DFT results

1. Ca replacing Ga near the interface of Si$_3$N$_4$ on the polar GaN surfaces, 3.0 Å from the Si$_3$N$_4$/Ga-face GaN(0001) interface (interface 1), on the GaN side: TASK (remark: one site in one model; shallow levels aren't counted) equilibrium trap charge state with the Fermi level at E$_v$ of GaN 0.00 e, q(E$_F$ = E$_{CBM}$), GaN -1 e